Calculated properties

formula, space group, case, theory, WF [eV]
(100) monoclinic Ca2Cu2Si surface, "C2/c, No. 15", -, r2SCAN meta-GGA, 2.44
(110) cubic Y12Co6Te surface, "Im-3, No. 204", -, r2SCAN meta-GGA, 3.26
(10-10) hexagonal Mn3N surface, "P6_322, No. 182", -, r2SCAN meta-GGA, 3.40
O3-NaTiO2, R-3m, (10-17) surface, r2SCAN meta-GGA, 2.36